Simulation summary

low-density a-InGaZnO₄ (ρ = 5.53 g/cm³), Zn atom (neighbours O at 1.90, 1.98 and 2.05 Å; H at 1.63 Å; nearest metal In at 3.26 Å; 1.63 Å from the defect) at an O vacancy holding two H (charge 0; as two H on metals; the missing O was bonded to 1 In, 1 Ga and 1 Zn; nearest metals Zn at 2.6 Å, In at 2.6 Å, Ga at 2.7 Å, Zn at 2.9 Å and Zn at 3.2 Å) / DFT (r2SCAN) (remark: not checked against measurements; a learned potential made the glass; with the core hole its sign may differ) / initial-state Zn 1s core-level binding energy shift relative to the Zn average in the defect-free film 0.22 eV / Zn 1s binding energy shift without final-state effects, relative to the same atom in the absence of the defect 0.10 eV